At the HSE level, rhombohedral Br6GaLuRb2 in R-3 shows a ΔHf of -1.8 eV per atom.
At the r²SCAN level, PdPtIn2 in Fm-3m shows a ΔHf of -0.5 eV per atom.
At the RPA@PBEsol level, tetragonal CaCo2Zr in P4/mmm (remark: doubtful: it includes the strain energy of another functional's geometry) shows a ΔHf of 0.1 eV per atom.
At the r²SCAN level, CsRbI2 in P4/mmm shows a ΔHf of -1.9 eV per atom.
At the HSE level, triclinic ordered MgSn0.75Ge0.25N2 in P1 (remark: doubtful: two programs disagree under PBEsol) shows a ΔHf of -0.4 eV per atom.
At the HSE level, monoclinic ordered Ba0.5Sr0.5O4 in C2 shows a ΔHf of -0.8 eV per atom.
According to r2SCAN+SOC, tetragonal F6K2LuNa in I4/m has a ΔHf of -3.6 eV per atom.
According to PET-MAD-S 1.6 (machine-learned potential), cubic Cu6Se8SnW in F-43m has a ΔHf of -0.4 eV per atom.
At the HSE06+D3(BJ) level, monoclinic AuBrCl in P2_1/m shows a ΔHf of -0.2 eV per atom.
At the MS0 level, pirquitasite (silver zinc tin sulfide) in I-4 (remark: doubtful: it includes the strain energy of another functional's geometry) shows a ΔHf of -0.4 eV per atom.
According to GGA-PBEsol, tetragonal CGe2Hf3Pt3 in I-4m2 has a ΔHf of -0.4 eV per atom.
At the r²SCAN level, rhombohedral ordered Ge0.4375Si0.5625 in R3m shows a ΔHf of 0.0 eV per atom.
According to r²SCAN, cubic AlCuPdZn in F-43m has a ΔHf of -0.5 eV per atom.
According to RPA@PBEsol, rhombohedral Al2Co2Ni in R3m (remark: doubtful: it includes the strain energy of another functional's geometry) has a ΔHf of -0.3 eV per atom.
According to GGA-PBEsol, Ti3Ru2Cu in P4/mmm has a ΔHf of -0.5 eV per atom.
According to GGA-PBEsol, monoclinic Ca2O6PtSn in C2/m has a ΔHf of -2.0 eV per atom.
At the mBEEF level, monoclinic H2In2O2SSe in Pm (remark: doubtful: it includes the strain energy of another functional's geometry) shows a ΔHf of -1.0 eV per atom.
According to DFT-LDA, hexagonal BiInTi6 in P-6m2 has a ΔHf of -0.2 eV per atom.
At the r2SCAN+rVV10 level, InGa4P5 in Imm2 (remark: doubtful: it includes the strain energy of another functional's geometry) shows a ΔHf of -0.5 eV per atom.
According to HSE, Ru2W2CN in I-4m2 (remark: doubtful: it includes the strain energy of another functional's geometry) has a ΔHf of 0.2 eV per atom.
At the PET-OMat-S (machine-learned potential) level, rhombohedral LaLuS2 in R3m shows a ΔHf of -2.0 eV per atom.
At the MACE-MPA-0 (machine-learned potential) level, tetragonal HfO8SnZr2 in P-42m shows a ΔHf of -3.1 eV per atom.
According to r²SCAN, rhombohedral AuCa2N in R-3m has a ΔHf of -0.9 eV per atom.
At the rVV10 level, triclinic C2GeN2S2 in P-1 shows a ΔHf of 0.1 eV per atom.
According to GGA-PBEsol, orthorhombic SiTaZr in Imma has a ΔHf of -0.5 eV per atom.
According to rMS-RPBEl, rhombohedral AgSbSr2 in R-3m has a ΔHf of -0.7 eV per atom.
According to PET-MAD-S 1.6 (machine-learned potential), hexagonal AlAuHf in P-6m2 has a ΔHf of -0.6 eV per atom.
According to MACE-MPA-0 (machine-learned potential), Ca2PdSn3 in Cm has a ΔHf of -0.6 eV per atom.
At the r²SCAN level, Sr2CaSe3 in P-3m1 shows a ΔHf of -2.3 eV per atom.
At the AM05 level, tetragonal As2BaNbNi in I-4m2 shows a ΔHf of -0.7 eV per atom.
According to GGA-PBEsol, hexagonal C2STa4Zn in P-6m2 has a ΔHf of -0.6 eV per atom.
At the GGA-PBEsol level, titanium dioxide(B) shows a ΔHf of -3.2 eV per atom. In experiments on TiO2 (tetragonal (γ)), the formation enthalpy is -944 kJ/mol (298 K).